{"formula": "amorphous Zn0.62Si0.18Sn0.12In0.08O1.34", "xc": "r2SCAN with HSE06's shift", "remark": "a learned potential made the glass", "n at 633 nm": 1.917}
{"formula": "amorphous Ga0.29Te0.63Se0.08", "xc": "r2SCAN+rVV10", "remark": "a learned potential made the glass", "density [g/cm³]": 5.321, "elastic modulus (E) [GPa]": 24.8, "mean coordination number": 2.92, "average bond length [angstrom]": 2.662, "formation energy relative to the pure elements [eV atom⁻¹]": -0.225}